{"compound": "wurtzite GaN with Zn on 4.17% of the cation sites and Si on 4.17% of the cation sites", "system": "stress-free, one quasi-random Ga44Zn2Si2N48 cell, uniform polarization reversal through the layered hexagonal structure", "method": "r2SCAN meta-GGA", "remark": "the same calculation in r2SCAN+rVV10 missed its lab check; real films switch at far lower fields", "forward-switching intrinsic E_c, from the steepest gradient of the energy–polarization path [MV/cm]": 40.2, "intrinsic coercive field from max. dE/dP along the path, backward switching [MV/cm]": 40.7}
{"compound": "Pca2₁ ZrO2 with 6.25% Cd on cation sites, compensated by vacancies on 3.12% of O sites", "system": "zero stress, one Zr30Cd2O62 SQS supercell, coherent switching, oxygen moving across the cation planes, Pbcm pathway", "method": "DFT-LDA", "remark": "the same calculation in r2SCAN+rVV10 missed its lab check; real films switch at far lower fields", "forward-switching intrinsic E_c, from the steepest gradient of the energy–polarization path [MV/cm]": 15.8, "intrinsic coercive field from max. dE/dP along the path, backward switching [MV/cm]": 15.8}